Simulation summary

At the r2SCAN+U level, Ba3LaMo3O12 (P-1) shows a ΔH$_{f}$ of -2.78 eV/atom.
At the r2SCAN+U level, Ni2MnGeO6 (Pna21) shows a density ρ of 5.64 g/cc and a formation energy ΔE$_{cp}$ relative to the most competing phases of 58 meV per atom.
According to r2SCAN, diiridium trioxide (P2$_{1}$/c) has a magnetic moment per atom of 0.00 Bohr magnetons per atom.
According to r2SCAN+rVV10, MgNi$_{2}$Bi (P4/mmm) has an average volume per atom of 15.6 A^3/atom.
According to r2SCAN+rVV10, ZrNb$_{2}$O$_{7}$ (P2/c) has a density ρ of 5.00 g/cc and an E$_{coh}$ per atom of 7.09 eV/atom.
At the r2SCAN+rVV10 level, Mo$_{3}$As$_{5}$ (C2/m) shows a ΔH$_{f}$ of -0.21 eV/atom.
According to r2SCAN, MgReN$_{3}$ (P2$_{1}$) has a magnetic moment per atom of 0.00 Bohr magnetons per atom.
At the r2SCAN level, Y3B (R-3m) (remark: the magnetic order is undecided) shows a highest magnetic moment on any atom of 0.45 μB, a μ_0M_s of 0.07 T, a magnitude of the spin polarisation P at the Fermi energy of 16 % and an energy of the lowest non-ferromagnetic order relative to the ferromagnetic state of -3 meV per magnetic atom.
At the r2SCAN+DMFT at 600 K with a fixed double counting, paramagnetic level, Ta$_{8}$MnB$_{18}$ (R$\bar{3}$m) (double counting: fixed, bands: r2scan, kelvin: 600) shows a DMFT gap in the paramagnetic phase of 0.0 eV, a long-time μ$_{loc}$ (DMFT) of 2.21 μB and an equal-time local moment from DMFT of 2.79 μB.
According to r2SCAN, MnFe (P4/nmm) has a rigidity modulus of 65 GPa and a Young's modulus E of 157 GPa.
At the HSE06 level, Be$_{8}$SiB$_{4}$ (R3m) shows a calculated smallest direct band-gap energy E$_{g}$,dir of 0.14 eV.
According to r2SCAN+U, Ni$_{2}$HfO$_{5}$ (Cmcm) has an average volume per atom of 11.5 A^3/atom.
At the HSE06 level, Cu$_{2}$CoSiTe$_{4}$ (I$\bar{4}$2m) shows a calculated smallest direct band-gap energy E$_{g}$,dir of 1.31 eV and a calculated E$_{g}$ (with SOC) of 1.15 eV.
According to PBEsol+DMFT at 600 K with a fixed double counting, Y$_{2}$Mn$_{3}$Ni (R$\bar{3}$m) (double counting: fixed, bands: pbesol, kelvin: 600) has a smaller of the magnetic-ion shares of the valence and conduction band edge states in DMFT, taken as 0 when no gap exists or a wide band sets it of 0.00 %.
According to r2SCAN+U, LaMnRhO$_{4}$ (P3) has a density ρ of 7.03 g/cc and a formation energy ΔE$_{cp}$ relative to the most competing phases of 120 meV per atom.
According to r2SCAN, BaLaNb$_{2}$O$_{7}$ (Imma) has a bulk modulus B$_{0}$ of 167 GPa.
According to r2SCAN, Mn5Al2Si3 (P4mm) has an average volume per atom of 13.4 A^3/atom.
At the r2SCAN+DMFT at 600 K with a fixed double counting, paramagnetic level, CuMoN$_{2}$ (P6$_{3}$/mmc) (double counting: fixed, bands: r2scan, kelvin: 600) shows a DMFT gap in the paramagnetic phase of 0.0 eV, a mass enhancement m*/m from DFT+DMFT of 1.09, an electronic specific heat coefficient γ per formula unit from dynamical mean-field theory of 8.2 mJ/(mol K²), a largest long-lived local moment along one axis in paramagnetic DMFT of 0.07 μB and a largest equal-time local moment ⟨m_z²⟩^(1/2) from dynamical mean-field theory (DMFT) of 1.67 μB.
According to r2SCAN+rVV10, Ag2InSbO6 (C2/c) has an average volume per atom of 12.8 A^3/atom.
At the r2SCAN level, ordered CuGa$_{0.5}$Al$_{0.5}$S$_{2}$ (I$\bar{4}$2m) shows a density ρ of 3.97 g/cc, a formation energy ΔE$_{cp}$ relative to the most competing phases of 13 meV per atom and an E$_{coh}$ per atom of 4.08 eV/atom.
According to r2SCAN+rVV10, AgScTe3 (Pnma) (no spin) has an average volume per atom of 29.5 A^3/atom.
According to r2SCAN+U, Cu$_{3}$FeRh$_{4}$O$_{9}$ (P$\bar{6}$m2) has a formation energy ΔE$_{cp}$ relative to the most competing phases of 17 meV per atom.
At the r2SCAN level, the (21-31) surface of Ta2Mn3Al (R-3m) shows a specific surface energy of 2.57 J m⁻².
At the r2SCAN level, Mo$_{4}$Si (Cmmm) shows a density ρ of 9.15 g/cc, a formation energy ΔE$_{cp}$ relative to the most competing phases of 124 meV per atom, an E$_{coh}$ per atom of 5.58 eV/atom and a total density of states (TDOS) at E$_{F}$ of 0.52 per eV per atom.